Computed values

Formula & Symmetry & System & Functional & Remark & Isotropic part of the ¹¹⁵In hyperfine interaction [MHz] & Anisotropic ¹¹⁵In hyperfine interaction constant b (A∥ = a + 2b) [MHz] \\
\hline
Ga1 In1 O4 Zn1 & P2/m & Vac$_{\mathrm{In}}$, Ga and Zn ordered in rows, charge -2, spin 1/2, on the In site with 6 O at a mean 2.19 Å, about Cs symmetry, nucleus: In with 6 O at 2.13 to 2.23 Å, 5.07 Å from the atom with the most spin, mean of 2 alike & r2SCAN on HSE06 geometries & the isotropic part lacks core polarization & -8.48 & 0.25 \\
c-In$_{2}$O$_{3}$ & - & S$_{\mathrm{O}}$, charge +3, spin 1/2, about C1 symmetry, nucleus: In with 6 O at 2.11 to 2.22 Å, 4.84 Å from the atom with the most spin & HSE & this charge is never the stable one; the isotropic part lacks core polarization & -72.9 & 2.75 \\